Compound & Symmetry & System & Theory & Remark & γ$_{surf}$ [J/m^2] \\
\hline
BiSb3Te3 & R-3m & (0001) surface & r2SCAN+rVV10 & - & 0.16 \\
HfCoGe & #62 & (101) slab & r2SCAN & - & 1.91 \\
Sn9As6OS2 & Cm & (111) surface & r2SCAN & - & 0.38 \\
Mn$_5$Ge$_3$ & #193 & (10-10) slab & r2SCAN & - & 1.38 \\
Cu15Cd8InSi8Te8S24 & P1 & (010) surface & r2SCAN & - & 0.38 \\
TaNb11Si11B & Amm2 & (110) surface & r2SCAN & - & 1.73 \\
Hf2Cd2N & P-3m1 & (0001) surface & LDA & - & 1.10 \\
Rb$_{16}$B$_8$O$_{21}$ & #1 & (-111) slab & r2SCAN & may be polar & 0.44 \\
CoSeS & #198 & (201) slab & r2SCAN & - & 0.72 \\
KMg$_{12}$O$_{10}$F$_5$ & #123 & (001) slab, another termination & r2SCAN & - & 0.86 \\
KCuZrS$_3$ & #63 & (011) slab & r2SCAN & - & 0.47 \\
LiSr$_3$AlSb$_2$Se$_2$ & #10 & (001) slab & r2SCAN+rVV10 & - & 0.63 \\
sodium aluminate & #33 & (110) slab & r2SCAN & - & 1.38 \\
Na$_2$Th$_2$Ir$_5$Si$_5$ & #129 & (001) slab & r2SCAN & - & 0.25 \\
Ba4Sr3IClF12 & P-6 & (21-30) surface & r2SCAN & - & 0.46 \\
Ru8PdZn7Sb8 & Fm-3m & (110) surface & r2SCAN+rVV10 & - & 1.67 \\
Zr$_7$Ni$_4$As$_8$ & #6 & (10-2) slab, spin-restricted & r2SCAN & - & 1.18 \\
SrZn$_2$Si$_2$ & #139 & (102) slab & r2SCAN & - & 0.87 \\
FeSb$_8$(BF$_4$)$_7$F$_{36}$ & #6 & (100) slab & r2SCAN+rVV10 & - & 0.11 \\
ZrBeSi & #194 & (11-24) slab & r2SCAN & - & 2.18 \\
Mg$_8$Cd$_3$InTe$_{12}$ & #1 & (1-11) slab & r2SCAN & - & 0.40 \\
inverse spinel cadmium indium sulfide & #74 & (011) slab & r2SCAN & perhaps lowered by a distortion & 0.50 \\
Os$_4$ZnAl$_6$Si & #4 & (10-1) slab & r2SCAN & may be polar & 2.16 \\
C$_{51}$S & #146 & (01-12) slab & r2SCAN & may be polar & 3.52 \\